| formula | symmetry | theory | ΔH_f [eV/atom] |
|---|---|---|---|
| Cs2 F8 Pa1 Tl1 | I-4m2, tetragonal | r2SCAN | -3.44 |
| Au3 Bi4 Pd1 | Pmm2, orthorhombic | r2SCAN | -0.06 |
| Ag1 Cs3 Pb4 | Pmmn, orthorhombic | r2SCAN | -0.34 |
| La2Ni3PdGa2 | P3m1 | r2SCAN | -0.58 |